DFT results

Zr4PdZn (No. 123)
functional: r²SCAN
ω_p: 3.61 eV
Fermi velocity v_F (rms): 3.87 ×10⁵ m/s
product of electrical resistivity ρ and carrier mean free path λ: 15.5 ×10⁻¹⁶ Ω m²
smallest principal plasma frequency: 2.99 eV
ħω_p (max): 3.88 eV
product of bulk resistivity and mean free path (ρ_0λ) along the optimal axis: 13.6 ×10⁻¹⁶ Ω m²

CaCdSn (No. 189)
functional: r²SCAN
ω_p: 1.29 eV
Fermi velocity v_F (rms): 3.72 ×10⁵ m/s
product of electrical resistivity ρ and carrier mean free path λ: 125 ×10⁻¹⁶ Ω m²
smallest principal plasma frequency: 1.23 eV
ħω_p (max): 1.32 eV
product of bulk resistivity and mean free path (ρ_0λ) along the optimal axis: 113 ×10⁻¹⁶ Ω m²

Ti2PSe (No. 160)
functional: r²SCAN
ω_p: 4.02 eV
Fermi velocity v_F (rms): 3.97 ×10⁵ m/s
product of electrical resistivity ρ and carrier mean free path λ: 12.3 ×10⁻¹⁶ Ω m²
smallest principal plasma frequency: 3.88 eV
ħω_p (max): 4.29 eV
product of bulk resistivity and mean free path (ρ_0λ) along the optimal axis: 10.7 ×10⁻¹⁶ Ω m²

La2IrPdP2 (P-6m2)
functional: r²SCAN
ω_p: 3.43 eV
Fermi velocity v_F (rms): 5.30 ×10⁵ m/s
product of electrical resistivity ρ and carrier mean free path λ: 24.4 ×10⁻¹⁶ Ω m²
smallest principal plasma frequency: 1.16 eV
ħω_p (max): 4.12 eV
product of bulk resistivity and mean free path (ρ_0λ) along the optimal axis: 17.2 ×10⁻¹⁶ Ω m²

CaMgAgSn2 (No. 119)
functional: r²SCAN
ω_p: 4.36 eV
Fermi velocity v_F (rms): 9.51 ×10⁵ m/s
product of electrical resistivity ρ and carrier mean free path λ: 25.4 ×10⁻¹⁶ Ω m²
smallest principal plasma frequency: 3.61 eV
ħω_p (max): 4.69 eV
product of bulk resistivity and mean free path (ρ_0λ) along the optimal axis: 22.6 ×10⁻¹⁶ Ω m²

Ba2PdCuAl4 (Amm2)
functional: r²SCAN
ω_p: 3.71 eV
Fermi velocity v_F (rms): 5.12 ×10⁵ m/s
product of electrical resistivity ρ and carrier mean free path λ: 19.5 ×10⁻¹⁶ Ω m²
smallest principal plasma frequency: 2.86 eV
ħω_p (max): 4.24 eV
product of bulk resistivity and mean free path (ρ_0λ) along the optimal axis: 15.8 ×10⁻¹⁶ Ω m²

YNiAl3 (No. 62)
functional: r²SCAN
ω_p: 3.63 eV
Fermi velocity v_F (rms): 4.90 ×10⁵ m/s
product of electrical resistivity ρ and carrier mean free path λ: 19.4 ×10⁻¹⁶ Ω m²
smallest principal plasma frequency: 2.28 eV
ħω_p (max): 5.09 eV
product of bulk resistivity and mean free path (ρ_0λ) along the optimal axis: 9.89 ×10⁻¹⁶ Ω m²

Pt3Au2Ga8 (No. 65)
functional: r²SCAN
ω_p: 5.25 eV
Fermi velocity v_F (rms): 7.84 ×10⁵ m/s
product of electrical resistivity ρ and carrier mean free path λ: 15.1 ×10⁻¹⁶ Ω m²
smallest principal plasma frequency: 4.76 eV
ħω_p (max): 5.58 eV
product of bulk resistivity and mean free path (ρ_0λ) along the optimal axis: 13.4 ×10⁻¹⁶ Ω m²